DFT (LDA) predicts that Ta3WTi2C6 (P-3m1) (remark: doubtful: it includes the strain energy of another functional's geometry) has an E_form of -0.65 eV per atom.
DFT (LDA) predicts that Zn₈S₃Se₄Te (P4/mmm) (remark: doubtful: it includes the strain energy of another functional's geometry) has an E_form of -0.41 eV per atom.
PET-OMat-S (machine-learned potential) predicts that Pb₂Cd₆Se₄Te₃S (Fmm2) has an E_form of -0.48 eV per atom.
DFT (LDA) predicts that ZrSnSi4CGe5 (R3) (remark: doubtful: it includes the strain energy of another functional's geometry) has an E_form of 0.27 eV per atom.
DFT-PBEsol gives Sc₂AsBi (P4/mmm) an E_form of -0.97 eV per atom.
DFT-r2SCAN gives Mn₄GaSn (Cmmm) (remark: doubtful: a missing or small moment may come from starting with too little spin, or none) an E_form of 0.44 eV per atom.
PET-MAD-S 1.6 (machine-learned potential) gives Pb2Zn5S4Se3 (R3m) an E_form of -0.77 eV per atom.
DFT-HSE06 gives AuCd₂InSe₄ (I-42m) an E_form of -0.57 eV per atom.